{"formula": "C2H2N4O3", "sg": "#14", "xc": "r2SCAN+rVV10", "N 2p electron count per atom (filled states)": 3.1, "centre of gravity of the occupied N 2p states with respect to the top of the valence band [eV]": -6.01}
{"formula": "C26H34N2O4", "sg": "#1", "xc": "r2SCAN+rVV10", "N 2p electron count per atom (filled states)": 3.1, "centre of gravity of the occupied N 2p states with respect to the top of the valence band [eV]": -5.06}
{"formula": "Ba2MnS3F2", "sg": "#62", "xc": "r2SCAN", "Ba 5p electron count per atom (filled states)": 6.0, "centre of gravity of the occupied Ba 5p states with respect to the top of the valence band [eV]": -11.92, "Mn 3d electron count per atom (filled states)": 5.4, "centre of gravity of the occupied Mn 3d states with respect to the top of the valence band [eV]": -3.19, "S 3p electron count per atom (filled states)": 4.9, "centre of gravity of the occupied S 3p states with respect to the top of the valence band [eV]": -2.32}
{"formula": "PbInCrF6", "sg": "P-31c", "xc": "r2SCAN+U", "In 5p electron count per atom (filled states)": 0.4, "centre of gravity of the occupied In 5p states with respect to the top of the valence band [eV]": -4.88, "Cr 3d electron count per atom (filled states)": 3.9, "centre of gravity of the occupied Cr 3d states with respect to the top of the valence band [eV]": -3.15, "F 2p electron count per atom (filled states)": 5.6, "centre of gravity of the occupied F 2p states with respect to the top of the valence band [eV]": -4.70}
{"formula": "NbSbF10", "sg": "P-1", "xc": "r2SCAN+rVV10", "Nb 4d electron count per atom (filled states)": 2.2, "centre of gravity of the occupied Nb 4d states with respect to the top of the valence band [eV]": -3.30, "Sb 5s electron count per atom (filled states)": 0.6, "centre of gravity of the occupied Sb 5s states with respect to the top of the valence band [eV]": -6.93, "Sb 5p electron count per atom (filled states)": 0.8, "centre of gravity of the occupied Sb 5p states with respect to the top of the valence band [eV]": -3.48}
{"formula": "La2Pd3PtAs4", "sg": "P-4m2", "xc": "r2SCAN", "La 5d electron count per atom (filled states)": 2.1, "occupied La 5d band centre relative to EF [eV]": -2.89, "La 4f electron count per atom (filled states)": 0.2, "occupied La 4f band centre relative to EF [eV]": -2.02, "Pd 4d electron count per atom (filled states)": 9.2, "occupied Pd 4d band centre relative to EF [eV]": -3.75}
{"formula": "YAlO3", "sg": "#167", "xc": "r2SCAN", "Y 4d electron count per atom (filled states)": 1.2, "centre of gravity of the occupied Y 4d states with respect to the top of the valence band [eV]": -2.71, "Al 3p electron count per atom (filled states)": 0.7, "centre of gravity of the occupied Al 3p states with respect to the top of the valence band [eV]": -3.98, "O 2p electron count per atom (filled states)": 5.1, "centre of gravity of the occupied O 2p states with respect to the top of the valence band [eV]": -2.30}
{"formula": "Mg3Ag2Al4", "sg": "#12", "xc": "r2SCAN", "Ag 4d electron count per atom (filled states)": 9.8, "occupied Ag 4d band centre relative to EF [eV]": -5.69, "Al 3p electron count per atom (filled states)": 2.6, "occupied Al 3p band centre relative to EF [eV]": -3.31}
{"formula": "LiLaP4O12", "sg": "C2/c", "xc": "r2SCAN", "O 2p electron count per atom (filled states)": 5.0, "centre of gravity of the occupied O 2p states with respect to the top of the valence band [eV]": -2.40}
{"formula": "CeMg2TiN4", "sg": "#31", "xc": "r2SCAN", "N 2p electron count per atom (filled states)": 4.3, "centre of gravity of the occupied N 2p states with respect to the top of the valence band [eV]": -1.94}
{"formula": "NaPbAuS2", "sg": "#13", "xc": "r2SCAN+rVV10", "Pb 6s electron count per atom (filled states)": 2.0, "centre of gravity of the occupied Pb 6s states with respect to the top of the valence band [eV]": -7.29, "Pb 6p electron count per atom (filled states)": 1.5, "Au 5d electron count per atom (filled states)": 9.5, "centre of gravity of the occupied Au 5d states with respect to the top of the valence band [eV]": -3.94, "S 3p electron count per atom (filled states)": 4.8}
{"formula": "Fr2KLaCl6", "sg": "#225", "xc": "r2SCAN+rVV10", "K 3p electron count per atom (filled states)": 6.0, "centre of gravity of the occupied K 3p states with respect to the top of the valence band [eV]": -10.41, "La 5d electron count per atom (filled states)": 1.6, "La 4f electron count per atom (filled states)": 0.2, "centre of gravity of the occupied La 4f states with respect to the top of the valence band [eV]": -0.42, "Cl 3p electron count per atom (filled states)": 5.6}